First-principles data

According to r2SCAN molecular dynamics, the recoil ejection of N from the surface of initially adsorbate-free Cu(110) slab with N added at an areal density of 2.8 nm⁻² (N sitting 0.02 Å below the top atom, 4-fold coordinated to substrate Cu, one run after a 5.247 eV kick straight out along the normal, lateral cell area 0.72 nm², 0 K) has a restoring force F acting on the recoiling N atom at 110.26 fs of 0.14 eV/Å.